Computed values

ScPtP [P6̄m2, #187] was studied in r²SCAN, where its net spin moment equals 0.00 Bohr magnetons per atom.